{"formula": "cubic Laves phase SrIr2", "xc": "PBE", "density of states within about 0.2 eV of the Fermi energy [states/eV per atom]": 1.099}
{"formula": "ZrTiC", "sg": "#160", "xc": "PBE", "density of states within about 0.2 eV of the Fermi energy [states/eV per atom]": 0.565, "mean magnitude of the group velocity on the Fermi surface [10⁵ m/s]": 3.160}